| Crystal | Case | Theory | Remark | Result |
|---|---|---|---|---|
| SbH$_{3}$ on the hydroxylated (0001) face of alpha-phase Al$_{2}$O$_{3}$ bearing 15.3 bridging OH nm⁻² | molecularly adsorbed at 0.73 per nm² | r2SCAN+rVV10 | - | surface preparation energy (distortion to the adsorption geometry) 0.01 eV; E(adsorbate in adsorbed geometry) − E(relaxed free adsorbate) 0.00 eV; adsorbate-surface interaction energy E$_{int}$ at the adsorbed geometry -0.42 eV; nonlocal vdW term of the adsorption energy -0.19 eV; ZPE change on adsorption 0.04 eV; highest harmonic ν̃ of the adsorbate 1951 cm-1 |
| low-density a-InGaZnO$_{4}$ (5.53 g/cm³) with interstitial H | model 5 (168 atoms/cell), Fermi level at E$_{C}$, reservoir ½H$_{2}$ | HSE06 | a learned potential made the glass; the activation energy is too high, to judge by measurements | formation energy of the most stable site plus percolation barrier for migration, charge +1 0.26 eV |
| gas-phase dissociation CH2tBu → tBu + CH2 | parent molecule: neopentyl radical | r2SCAN-D4//ωB97X-D3(BJ) | not checked against measurements | ΔE$_{diss}$(0 K) 3.71 eV |
| clean (110) surface of Mo | reaction WF4* → WF3* + F* (further dissociation; following WF6 → WF5* + F* and then WF5* → WF4* + F*; the grafted W is bonded to four Mo of the surface), 1.12 nm² supercell | r2SCAN+rVV10 | not checked against measurements | activation energy E$_{a}$ 0.67 eV; ΔE‡_rev 0.47 eV |